First-principles data

When Rh on W's site in WO3 (P21/c) is calculated with r2SCAN meta-GGA, the nearest-neighbour Rh–O distance, charge state -2 is 1.86 Å, the displacement of Rh from the lattice site in charge state -2 is 0.15 Å, the nearest-neighbour Rh–O distance, charge state -3 is 1.94 Å and the displacement of Rh from the lattice site in charge state -3 is 0.19 Å.